Calculated properties

## missing O atom with N added, near the boundary of amorphous HfO2 on amorphous InGaZn4O7, 0.2 Å into the amorphous HfO2 from interface 1
TASK results
remark: one site in one model; shallow levels aren't counted; includes a wider rearrangement of the stack
equilibrium charge state for EF = E_VBM of a-InGaZn4O7: 3 e
stable charge state with the Fermi level at the conduction band minimum of a-InGaZn4O7: -1 e

## O_i near the a-Al2O3/a-InGaZn4O7 interface, 0.3 Å into the amorphous Al2O3 from interface 2, bonded to 1 Al + 1 O at charge 0, bonded to 2 Al + 1 Ga at charge -2
TASK results
remark: one site in one model; shallow levels aren't counted
equilibrium charge state for EF = E_VBM of a-InGaZn4O7: 0.00 e
stable charge state with the Fermi level at the conduction band minimum of a-InGaZn4O7: -2 e